Formula, Space group, Case, Method, Result
ordered GaSb₀.₅P₀.₅, No. 122, Fe replacing Ga, hybrid DFT (HSE06), E(0/-) - E_VBM 0.36 eV; E_CBM - E(0/-) 1.24 eV
D019 Mn₃Ge (0001) surface, -, "top layer Mn₃Ge, then Mn₃Ge", DFT (r2SCAN), work function 4.2 eV
Cu2MoSe4, P-42m, N on Se's site, hybrid DFT (HSE06), E(0/-) - E_VBM 0.45 eV; E_CBM - E(0/-) 0.90 eV
Cs2TeI6, Fm-3m, interstitial I, r²SCAN+rVV10 with HSE06 band edges, E(+/0) - E_VBM 1.18 eV; E_CBM - E(+/0) 0.60 eV